Simulation summary

| formula | symmetry | functional | remark | energy of mixing from BaAgBiSe3 and BaAgBiS3 in the P21/m structure [meV/atom] |
|---|---|---|---|---|
| ordered BaAgBiSe0.5S2.5 | Pm, no. 6 | PBEsol+D3 | doubtful: it includes the strain energy of another functional's geometry | 2.183 |
| BiAgBaSeS2 | Pm, no. 6 | PBEsol+D3 | doubtful: it includes the strain energy of another functional's geometry | 11.98 |